Calculated properties

With r2SCAN, we obtain for tetragonal CaTiO3 (I4/mcm) a mass per unit volume of 4.04 g/cm³, a ΔE vs. competing phases of 18 meV atom⁻¹ and a cohesive energy of 6.49 eV per atom. When CaTiO3 (perovskite, Pnma) is measured, the density is 4 g/cm³ (approximate). Calculations on MgAl2Te4 (R-3m) with r2SCAN+rVV10 yield a mass per unit volume of 4.53 g/cm³, a ΔE vs. competing phases of 31 meV atom⁻¹ and a cohesive energy of 3.42 eV per atom. Calculations on RbGaGe (P4/nmm) with r2SCAN+rVV10 yield a mass per unit volume of 4.68 g/cm³, a ΔE vs. competing phases of 60 meV atom⁻¹, a cohesive energy of 2.84 eV per atom and a density of states at the Fermi level of 0.21 per eV per atom. Calculations on MnCo3 (Fm-3m) with r2SCAN yield a mass per unit volume of 8.36 g/cm³, a ΔE vs. competing phases of 18 meV atom⁻¹, a cohesive energy of 4.45 eV per atom and a density of states at the Fermi level of 0.65 per eV per atom.